Simulation summary

Q: What does PBEsol give for Ca4SOF4 (C2/m)?
A: The lowest optical phonon frequency at Γ (imaginary shown as negative) is 35.58 1/cm, the direction-averaged optical dielectric constant is 3.205 and the direction-averaged n(0) is 1.790.

Task: estimate the r²SCAN+rVV10 result for Ni4TeS3 (Pm) (+0.75% uniaxial strain along [100]).
Answer: average DOS within approximately ±0.2 eV of the Fermi level 0.698 states/eV per atom, energy relative to the unstrained structure 0.307 meV/atom and applied uniaxial stress (σ > 0 for tension) 0.663 GPa

Task: estimate the LDA result for Ta2Fe2MoNi (C2/m) (remark: doubtful: it includes the strain energy of another functional's geometry).
Answer: formation energy referenced to the R-3m phases of Ta2Fe3Ni and Ta2Mo3Ni 3.482 meV/atom

Q: What does LDA give for Ge3SeTe2 (C2/c) (remark: doubtful: it includes the strain energy of another functional's geometry)?
A: The formation energy is -0.1 eV atom⁻¹.